zirconium orthogermanate (ZrGeO4) (Cmmm, No. 65) by r2SCAN meta-GGA (remark: doubtful: it includes the strain energy of another functional's geometry) → formation energy from the elements -2.70 eV/atom
Pt3Au2CuSn6 (P-3m1, No. 164) by PET-OMat-S (machine-learned potential) → formation energy from the elements -0.36 eV/atom
Nb2TaMoP4 (P-6m2, No. 187) by GGA-PBE → formation energy from the elements -0.91 eV/atom
VMoN2 (P-3m1, No. 164) by PET-OMat-S (machine-learned potential) → formation energy from the elements -0.81 eV/atom
Cd6SSe5 (P3m1, No. 156) by GGA-PBE → formation energy from the elements -0.62 eV/atom
TaSrSe2 (P-6m2, No. 187) by PET-OMAD-S (machine-learned potential) → formation energy from the elements -0.72 eV/atom
IrRu3O8 (Cmmm, No. 65) by WC (remark: doubtful: it includes the strain energy of another functional's geometry) → formation energy from the elements -1.06 eV/atom
Cu2FeTiSe4 (I-42m) by r2SCAN+rVV10 (remark: doubtful: it includes the strain energy of another functional's geometry) → formation energy from the elements -0.56 eV/atom